Computed values

Calculations on a (111)-oriented surface of Sr₃TiO₅ (I4/mcm, tetragonal) (terminated by a half-occupied layer of Sr₂Ti₂, with SrO₃ beneath, from the bulk band edges) with HSE06 yield an ionization potential of 3.6 eV.
Calculations on a (112̄0)-oriented surface of Mg₃MnH₇ (P6₃/mmc, hexagonal) (terminated by a half-occupied layer of H, with Mg₃MnH₃ beneath, from the bulk band edges) with r²SCAN yield an ionization potential of 4.4 eV.
With r2SCAN+rVV10, we obtain for a (010)-oriented surface of BaYAuTeSe₂ (Cmcm, orthorhombic) (Ba-terminated, with 2 Se beneath, from the bulk band edges) an ionization potential of 2.5 eV.
With r2SCAN+rVV10, we obtain for the (10-14) surface of CsTbS2 (R-3m) (ending in S over CsTb, from the bulk band edges) (remark: 4f levels left out) an ionization potential of 4.7 eV.